Calculated properties

Calculations on the (001) surface of Ba3SiO in Pnma (3.7 Å film) with HSE yield a specific surface energy of 0.5 J m-2.